First-principles data

- the reaction CH3OH* → CH3O* + H* on Ru(10-15) precovered with 1.8 (Cp) per nm², 1.69 nm² cell: RPBE//rev-vdW-DF2 (remark: the clean surface's cell may differ in width) transition-state energy relative to that on the clean surface, both referenced to the gas phase 0.24 eV
- amorphous indium-zinc oxide (1:1 In:Zn), O atom (bonded to 2 In and 2 Zn; 3.79 Å from the defect) at interstitial H (charge -1; as H on metal; nearest metals Zn at 1.7 Å, Zn at 1.8 Å, Zn at 2.8 Å, Zn at 3.1 Å and In at 3.5 Å): LAK on r2SCAN geometries (remark: such values missed their lab check; a learned potential made the glass; usually not the lowest form at this charge) nuclear quadrupole coupling constant C_Q of ¹⁷O 2.53 MHz
- cubic Dy2O3, ruthenium substitutional on dysprosium, Wyckoff 8a site, 6-fold coordinated by O, mean neighbour distance 2.28 Å: HSE06 emission FWHM at 300 K for hole capture in charge state 0 0.62 eV
- subsurface Cl interstitial in Mo(100), 1.3 Cl atoms/nm², most stable site 2.15 to 4.3 Å deep: rev-vdW-DF2 (remark: metastable, as a structure with a displaced host atom lies over 1 eV lower) Δz of Cl from the topmost clean-surface atoms (positive outward) -4.11 Å, nearest-neighbor Cl–Mo distance 2.19 Å, Bader charge of the chlorine atom -0.90 e
- 3C-SiC (F-43m), interstitial Co, charge +1, 2 unpaired electrons, no free-carrier scattering, 1e20 defects/cm³, 300 K, relaxation-time approximation: HSE06 (partly with r2SCAN force constants) + T-matrix and Boltzmann transport (remark: the same calculation in r2SCAN missed its lab check on dopants that give free carriers; the defect's scattering is probably a little low; leaves out scattering by the defect's spin or reorientation; may not be converged in the phonon mesh; from a small supercell, whose images affect the defect strongly) vibrational frequency below which modes carry 50% of the phonon heat flux 2.1 THz, cutoff phonon mean free path for 50% accumulation of κ_lat 2400 nm
- amorphous Ga-Zn oxide (Ga:Zn = 2:1), O atom (bonded to 2 Ga and 1 Zn; 3.52 Å from the defect) at an O vacancy (charge +2; the missing O was bonded to 2 Ga and 1 Zn; nearest metals Ga at 2.0 Å, Ga at 2.3 Å, Zn at 2.5 Å, Ga at 3.1 Å and Ga at 3.4 Å): HSE06 on r2SCAN geometries (remark: such values missed their lab check; a learned potential made the glass; includes a lasting rearrangement of the glass) nuclear quadrupole coupling constant C_Q of ¹⁷O 4.79 MHz
- elementary step cyclo[CH₂CH₂CH₂CHCHCH]* → 1,3-CHD* + H* over Pt(111), chd: 1,3-cyclohexadiene: harmonic transition-state theory on RPBE//rev-vdW-DF2 log10(k_1/s⁻¹), forward step, T = 200 °C 4.0, log10(k_1/s⁻¹), forward step, T = 300 °C 5.6, log10(k_1/s⁻¹), forward step, T = 400 °C 6.8, lg(k_rev/s⁻¹) at 300 °C, site-normalised, unit coverages 4.9
- monoclinic hafnium oxide (No. 14), pair made of a Sn substitutional on Hf and a Ta substitutional on Hf (Sn_Hf–Ta_Hf), net spin 0 μB at charge -1 and 1 μB at charge -2, in a metastable form at charge -1: r²SCAN (remark: such values missed their lab check) relaxation energy in charge state -1, from the equilibrium geometry of charge state -2 0.77 eV, mean number of phonons emitted (Huang–Rhys factor) on relaxing in charge state -1 from the charge -2 geometry 16, effective phonon energy ħΩ in charge state -1, along the -1/-2 configuration coordinate 39 meV, effective phonon energy ħΩ in charge state -2, along the -1/-2 configuration coordinate 37 meV
- α-quartz silica (No. 154), pair made of an Al substitutional on Si and a vacant O site (Al_Si–Va_O), net spin 0 μB at charge +1 and 1 μB at charge 0, in a metastable form at charge +1: DD-r2SCAN (remark: it has rearranged away from the named sites; one charge is never the lowest (negative U); one vibration describes it poorly; such values missed their lab check) mean number of phonons emitted (Huang–Rhys factor) on relaxing in charge state +1 from the charge 0 geometry 100, effective phonon energy ħΩ in charge state +1, along the +1/0 configuration coordinate 30 meV, mean number of phonons emitted (Huang–Rhys factor) on relaxing in charge state 0 from the charge +1 geometry 110, effective phonon energy ħΩ in charge state 0, along the +1/0 configuration coordinate 25 meV, emission FWHM at 0 K for hole capture in charge state 0 0.67 eV
- InAl3As4 (P-43m), W on Al's site, an ordered alloy: DD-RSH-CAM emission FWHM at 300 K for hole capture in charge state 0 0.24 eV
- InGaZnO₄:W (R3m) at a doping concentration of 4.9×10²⁰ cm⁻³ (4% of Zn replaced), crystal with Ga and Zn in separate layers, periodic array of neutral dopants, at the undoped r2SCAN lattice, site symmetry 3m, no spin-orbit coupling: r²SCAN (remark: not checked against measurements) band velocity at the Fermi surface normalized to the undoped band's (corrected for the dopant array's band folding) 1.01, unfolded spectral weight at the Fermi wave vector k_F 97 %, fraction of the band's weight on tungsten at the Fermi surface 0.3 %, band weight on replaced host atom (undoped, at FS) 0.3 %
- gaseous TeCl(NEt2), name: chloro(diethylamido)tellurium: ωB97X-D3(BJ) R_Te–Cl 2.368 Å, R_Te–N 1.957 Å, Cl–Te–N angle 102 deg
- IrSi (Pnma), interstitial Zn: RPBE on r2SCAN geometries (remark: not checked against measurements) solution energy of Zn relative to bulk Zn 2.15 eV
- Na+Y co-substituted rocksalt ZnO (cation-site fractions: 4.17% Na, 4.17% Y), stress-free, one quasi-random Zn44Na2Y2O48 cell: r2SCAN+rVV10 V per cation 19.77 Å3
- β-silicon nitride (No. 176), pair made of a Mg substitutional on Si and a P substitutional on Si (Mg_Si–P_Si), charge 0, spin 1/2, about C1 symmetry, nucleus: Si with 4 N at 1.72 to 1.74 Å, 1.74 Å from the atom with the most spin, mean of 2 alike: DD-PBE0 on HSE06 geometries (remark: the isotropic part lacks core polarization) ²⁹Si isotropic hyperfine coupling constant 28.6 MHz, anisotropic ²⁹Si hyperfine constant b (A∥ = a + 2b) 0.31 MHz
- HfB2 (P6/mmm), AlB2-type structure, in shear on (0001) along [2-1-10], other stresses relaxed: r²SCAN strain energy at 1.4% shear strain 1.6 meV/atom, strain energy at 3.5% shear strain 10.3 meV/atom, strain energy at 7% shear strain 40.5 meV/atom, strain energy at 10.5% shear strain 88.9 meV/atom, strain energy at 14% shear strain 153.3 meV/atom, strain energy at 17.5% shear strain 230.5 meV/atom
- amorphous In-Zn oxide (In:Zn = 1:2), In atom (with a share of the trapped electrons; neighbours O at 2.13, 2.16, 2.16, 2.22 and 2.25 Å; nearest metal Zn at 2.88 Å; 2.53 Å from the defect) at interstitial H (charge -1; as a hydroxyl; nearest metals Zn at 2.4 Å, In at 2.5 Å, Zn at 2.6 Å, In at 2.7 Å and Zn at 2.7 Å): r²SCAN (remark: such values missed their lab check, which had only other elements; a learned potential made the glass; it may ionize in a larger cell; metals trap two of the electrons, and in HSE06 such forms are almost never as stable as charge +1; the sign means little, as η is near 1) C_Q (e²qQ/h) of ¹¹⁵In -114 MHz, quadrupole asymmetry parameter η 0.81
- diffusion of the interstitial C along the coincidence interface of Si-terminated NiSi2(111) with Ti-terminated TiN(111), matched at 7:12 surface cells, rotated by 10.9°, TiN strained by -2.8% and -2.8%: RPBE (remark: the same calculation in r2SCAN missed its lab check; an idealized interface) energy of the defect at the boundary minus that of the same defect in bulk NiSi₂ -2.16 eV
- MgZnO₂ (Pmc2₁) containing 6.6×10²⁰ cm⁻³ Ce dopants on Zn sites (Ce occupancy of 3.12% of the Zn sites), ordered alloy, periodic array of neutral dopants, at the undoped r2SCAN lattice, no spin-orbit coupling: LAK on r2SCAN geometries (remark: not checked against measurements) average energy of the spin-majority Ce d-derived level within the conduction band, referenced to the valence-band maximum 6.16 eV, majority-spin conduction-band Ce d level, bottom relative to E_VBM 6.06 eV, upper edge of the majority-spin Ce d band in the conduction band, above the VBM 6.43 eV, occupation of the Ce d level in the conduction band in the majority-spin channel 0.0 %, localization on Ce of the majority-spin Ce d level in the CB 47 %
- the reaction Ir(MeCp)(cod)* → Ir(MeCp)* + cod* on Ir(111) precovered with 5.6 CO per nm², 1.61 nm² cell, cod: 1,5-cyclooctadiene: rev-vdW-DF2 (remark: this method missed its lab check on clean surfaces' barriers; a lower path, on which other bonds change too, may exist; DFT didn't follow the whole path; the clean surface's value is doubtful) transition-state energy relative to that on the clean surface, both referenced to the gas phase 0.49 eV
- gaseous Sc(C2H5)3: ωB97X-D3(BJ) μ_tot 0.93 D
- gaseous SiH3(Me-amd), name: (N,N'-dimethylacetamidinato)silane: binary-encounter-Bethe (BEB) theory on G0W0 levels//ωB97X-D3(BJ) (remark: not checked against measurements) electron energy at the peak of the ionisation cross section 72 eV
- the reactant complex of the gas-phase protolysis Al(CH3)(NH2)2 + NH3 → Al(NH2)3 + CH4, singlet: ωB97X-D3(BJ) length of the Al–C bond that is cleaved in the reaction 1.97 Å, Mayer bond order of the Al–C bond broken in the reaction 1.07, length of the H–N bond that is cleaved in the reaction 1.01 Å, Mayer bond order of the H–N bond broken in the reaction 0.96, Al–N separation for the bond created by the reaction 2.08 Å, bond order (Mayer) of the Al–N bond formed on going from reactants to products 0.48
- gas-phase formation of Pt(CH₃O)(CH₃)(CO)₂ and CH₄ from Pt(CH₃)₂(CO)₂ and CH₃OH by protonolysis: ωB97X-D3(BJ) r(Pt–C) of the reacting bond in the first reactant 2.09 Å, Mayer's bond order for the reacting platinum-carbon bond in the first-listed reactant 0.88, q(Pt) (Hirshfeld, reactant 1) 0.27 e, length of the reacting H–O bond in the second reactant 0.96 Å, MBO(H–O) for the reacting bond in the second reactant 0.98